First-principles data

- Y6GaSb2 (P-62m): r2SCAN+rVV10 plasma frequency 1.68 eV, rms Fermi velocity 1.89 ×10⁵ m/s, resistivity times mean free path 40.4 ×10⁻¹⁶ Ω m², lowest plasma frequency 1.21 eV, highest plasma frequency 2.35 eV, resistivity times mean free path along best axis 23.9 ×10⁻¹⁶ Ω m²
- YAgGa6 (P4/mmm): r2SCAN meta-GGA plasma frequency 4.40 eV, rms Fermi velocity 9.02 ×10⁵ m/s, resistivity times mean free path 24.4 ×10⁻¹⁶ Ω m², lowest plasma frequency 3.53 eV, highest plasma frequency 4.78 eV, resistivity times mean free path along best axis 21.0 ×10⁻¹⁶ Ω m²